Relaxed structures from a DFT study of the gas-phase reaction MoH2Cp2 + Si(OH)(CH3)(OSiH3)2 → MoH(OSi(CH3)(OSiH3)2)Cp2 + H2; second reactant: a molecular model of a silanol beside a methyl, surface modeled: a low-k organosilicate

They can include metastable forms and fragments. Learned potentials proposed many of the starting structures.

The reactants' complex (11 C, 22 H, 1 Mo, 3 O and 3 Si atoms, singlet), relaxed in ωB97X-D3(BJ):
40
pbc="F F F"
Mo 1.182 -0.311 -1.182
C 0.525 -2.532 -1.248
H -0.477 -2.852 -1.524
C 0.964 -2.245 0.07
H 0.36 -2.317 0.972
C 2.33 -1.842 0.019
H 2.955 -1.597 0.875
C 2.73 -1.898 -1.357
H 3.731 -1.696 -1.734
C 1.608 -2.315 -2.147
H 1.592 -2.487 -3.221
C 2.377 1.557 -0.724
H 3.015 1.662 0.151
C 1.019 1.973 -0.82
H 0.423 2.402 -0.017
C 0.556 1.706 -2.135
H -0.448 1.913 -2.502
C 1.617 1.118 -2.883
H 1.582 0.84 -3.935
C 2.749 1.036 -2.007
H 3.739 0.678 -2.283
H -0.387 -0.429 -1.769
H 0.279 -0.024 0.192
C -3.734 2.21 1.789
H -3.538 3.239 1.452
H -4.669 1.867 1.321
H -3.875 2.224 2.88
Si -2.334 1.102 1.33
O -2.21 1.078 -0.297
H -1.475 0.553 -0.662
O -2.586 -0.41 1.916
Si -2.731 -1.954 1.409
H -2.433 -2.074 -0.041
H -1.777 -2.807 2.167
H -4.111 -2.44 1.665
O -0.953 1.64 2.032
Si 0.305 0.994 2.858
H 0.31 -0.489 2.806
H 1.578 1.516 2.302
H 0.209 1.414 4.282
